First-principles data

Task: estimate the BEEF-vdW result for orthorhombic Pd2Ni4AgAuSn4 (Immm).
Answer: E_f -0.13 eV per atom